{"compound": "Mo₄C₃Si", "space_group": "No. 25", "method": "vdW-DF3-opt1", "DOS within ~0.4 eV of EF [states/eV per atom]": 0.372}
{"compound": "Ti2GaC MAX phase", "space_group": "P63/mmc", "system": "Cl substituting for C, 1 in 8", "method": "PBEsol", "DOS within ~0.4 eV of EF [states/eV per atom]": 0.428}